r2SCAN+rVV10 gives Cd(10-10) on top of SrGa4O7(100) (remark: this method failed a lab check: work of separation) a work of separation of 1.51 J/m².
r2SCAN+rVV10 predicts that P4/nmm AgLaOS(102) on F-43m InP(110) has a work of separation of 0.824 J/m², a shortest distance across of 2.23 Å and an interface dipole of -0.941 eV.